First-principles data

orthorhombic ordered Al₂Ge₀.₅Si₀.₅O₅ (Amm2, no. 38), neutral O-site vacancy (V_O) (site 5 of 6), 48-atom cell, from the pure elements by r²SCAN -> energy of formation 5.16 eV
trigonal tantalum vanadium oxide Ta₂VO₆(112̄0) slab (P3̄1m, no. 162), 5.2 Å film by HSE06 -> net magnetization 0.33 μB/atom
trigonal CsRbMgCrH₆ (P3m1, no. 156) by LDA+SOC -> net magnetization 0.20 μB/atom
monoclinic ordered CoPTe₀.₇₅Se₀.₂₅ (Pc, no. 7) by HSE06 -> average nearest-neighbor distance around Se (CN = 4) 2.472 Å, average nearest-neighbor distance around Te (CN = 4) 2.511 Å
tetragonal Y₂CoNiB₂N₂ (P4̄m2, no. 115), neutral Co antisite on the Ni site (Co_Ni), 32-atom cell by PBEsol -> average displacement of first-nearest-neighbor atoms away from the defect site -0.038 Å, maximum displacement of a host atom from its unrelaxed position 0.039 Å
tetragonal Ag-Zn-Al compound Ag₉Zn₂Al (P4/mmm, no. 123), neutral Zn antisite on the Ag site (Zn_Ag) (site 2 of 4), 24-atom cell by optB88-vdW -> average DOS within approximately ±0.4 eV of the Fermi level 0.311 states/eV per atom
orthorhombic Ta-Al compound Ta₅Al₃ (Fmmm, no. 69), Sn atom occupying a Ta lattice site (Sn_Ta) (14-fold site), 1 in 20 by HSE03 -> average DOS within approximately ±0.4 eV of the Fermi level 0.375 states/eV per atom
tetragonal Fr₂NbSeBr₅(100) slab (I4mm, no. 107), 11.3 Å film by HSE12 -> theoretical energy band gap 2.75 eV